| formula | space group | system | method | theoretical band gap [eV] |
|---|---|---|---|---|
| RbNa₂SbO₄ | I4̄2m, No. 121 | (100) face, 11.9 Å film | r2SCAN+D3(BJ)-ATM | 3.08 |
| IrRhZnGa | F4̄3m, No. 216 | - | r²SCAN | 0.00 |
| CdZn₄O₅ | I4̄, No. 82 | (100) face, 11.0 Å film | HSE03 | 1.93 |
| HfZrMn₃Ge₄ | Fmm2, No. 42 | - | PBEsol+DMFT | 0.00 |
| Hf4ZrC2N3 | C2/m | (100) surface, 14.0 Å film | HSE | 0.00 |
| In₅N₂PAs₂ | Imm2, No. 44 | (100) face, 5.9 Å film | DFT-LDA | 0.44 |
| YAlN₂ | Pna2₁, No. 33 | - | HISS+SOC | 4.12 |
| InAl₃As₃Sb | Cm, No. 8 | - | HSE | 1.06 |